First-principles data

[DFT-r2SCAN] Al6AuLa2Pt (space group No. 99): electronic DOS at the Fermi energy = 0.40 per eV per atom
[DFT-r2SCAN] CrHfN (space group P4/nmm): wavelength of the dip in reflectivity = 740 nm, reflectivity at the bottom of the spectral dip = 40 %
[r²SCAN+rVV10] NbS2 (space group No. 166): reflectance at 450 nm = 19 %, reflectance at 550 nm = 35 %, reflectance at 633 nm = 46 %, reflectance at 650 nm = 47 %
[DFT-r2SCAN] CuNiScSn (space group No. 216): shortest Ni–Sn bond length = 2.72 Å, shortest Sc–Cu bond length = 2.72 Å, shortest Sc–Ni bond length = 2.72 Å
[DFT-r2SCAN] Na6O6Po (space group No. 148): electron effective mass for density of states calculations = 0.47 m₀, 300 K effective density of conduction-band states N_C = 8.2e+18 per cm³, energy offset of the second conduction band from the first = 2.97 eV, hole effective mass m_h* = 15 m₀, density-of-states mass m_d* for holes = 28 m₀, effective density of states in the valence band at 300 K = 3.7e+21 per cm³
[r²SCAN+rVV10] Se2Si (space group No. 14): modulus of rigidity = 9.3 GPa, modulus of elasticity = 23.6 GPa, Poisson's ratio = 0.27, mass density = 3.87 g/cc, bulk modulus B = 15.8 GPa, elastic anisotropy (universal index) = 7.7; vs expt.: Se2Si (Ibam): density = 3.65 g/cm³
[DFT-r2SCAN] Rh2NbGe (space group I4/mmm): ħω_p (intraband, unscreened) = 4.30 eV, energy of the lowest plasmon mode = 14.39 eV, solar energy absorption of an opaque layer = 44 %, visible light transmission (VLT) through a 10 nm film = 18 %, width of the energy range where the principal components of Re ε differ in sign = 0.00 eV, ⟨ε_2^inter⟩ (800–2500 nm) = 31
[DFT-r2SCAN] SnTi2Zr (space group No. 63): number of electrons in occupied 5p states per Sn atom = 3.2, centroid of the occupied Sn 5p PDOS (E_F = 0) = -2.59 eV
[DFT-r2SCAN] Co2Ge (space group No. 129): ΔH_f = 0.1 eV atom⁻¹
[DFT-r2SCAN] B2Ge2Pt7 (space group No. 65): avg. Bader vol. (Pt) = 17.5 Å^3, avg. Bader vol. (Ge) = 12.7 Å^3, avg. Bader vol. (B) = 6.2 Å^3
[r²SCAN+rVV10 shifted to the HSE06 gap] BiGaIn2S6 (space group No. 15): principal refractive index at 589 nm (38° from a) = 2.81, refractive index along the b axis at 589 nm = 2.88, refractive index at 16° from [001] at a wavelength of 589 nm = 2.97
[DFT-r2SCAN] MgNbPtCu (space group F-43m): reflectance at 450 nm = 49 %, reflectance at 550 nm = 56 %, reflectance at 633 nm = 62 %, reflectance at 650 nm = 62 %